| formula | case | functional | remark | total spin magnetisation in charge state -1 [Bohr magnetons] | shortest bond distance from the C atom, to a neighbouring H, charge state -1 [angstrom] | IAO charge on the carbon atom (q = -1) [e] | highest Hirshfeld atomic spin density, on C, q = -1 [Bohr magnetons] |
|---|---|---|---|---|---|---|---|
| C_i near SiO2/4H-SiC on the polar (0001) and (0001̄) faces (model 3) | 0.9 Å into the amorphous SiO2 from interface 1, the Si face, (0001), of 4H-SiC against SiO2, bonded to 1 C + 1 H at charge +2, bonded to 1 C + 1 H + 1 Si at charge -2 | HSE06 | one site in one model; the defect moves or rebonds away from this site | 1 | 1.080 | -0.45 | 0.48 |